With r2SCAN+rVV10, we obtain for a neutral As atom on N's site in clean AlN(10-10) surface (cell cross-section 1.23 nm² parallel to the surface) (remark: this method missed its lab check; includes a rearrangement of the surface) a segregation energy from the sixth atomic layer to the third atomic layer, negative if favourable of -0.55 eV.